compound	symmetry	system	functional	remark	result
zinc-blende indium monophosphide	-	complex of oxygen on the phosphorus site and oxygen on the phosphorus site, lowest-energy structure taken separately for each charge	r²SCAN	-	V<sub>rel</sub> (q = +2, E<sub>F</sub> = VBM) -21.5 Å^3; relaxation volume at charge +2, Fermi level at the bottom of the conduction band 5.9 Å^3; (dE_f/dε_∥)_min over orientations, (001) biaxial strain, tension positive, q = +2, E<sub>F</sub> = E<sub>VBM</sub> 69 meV/%; upper bound over defect orientations of the formation energy change per unit tensile biaxial strain in the (001) plane, charge +2, Fermi level at VBM 91 meV/%; lowest slope of formation energy vs. tensile strain among defect orientations, uniaxial stress along [110], charge +2, Fermi level at the valence band maximum -15 meV/%; maximum strain derivative of the defect formation energy over orientations, uniaxial tension along [110], charge state +2, Fermi level at the VBM 83 meV/%
diamond cubic Si	Fd-3m	interstitial Zr, charge 0, spin 1, about C3v symmetry, nucleus: Zr with 10 Si at 2.48 to 2.83 Å, part of the defect and with the most spin	PBEsol on HSE06 geometries	not checked against measurements; the ground state is unsure; not fully relaxed	quadrupolar coupling constant of ⁹¹Zr 8.10 MHz